[MS2] Ga7N3Sb4 (R3): computed band gap = 0.0 eV
[HSE] tetragonal intermetallic BaZn2InSn (I-4m2): density of states within about 0.2 eV of the Fermi level = 0.286 states/eV per atom
[vdW-DF2] rhombohedral zirconium sulfide (ZrS2) (R-3m), ε_biax = +3% in the (0001) plane: volume = 26 Å³/atom
[r2SCAN+rVV10] L12 TiPd3, ε_biax = -0.75% in the (111) plane (remark: doubtful: the average over energy may be far from the value at the Fermi level itself, and can even change the other way): density of states within about 0.2 eV of the Fermi level = 0.469 states/eV per atom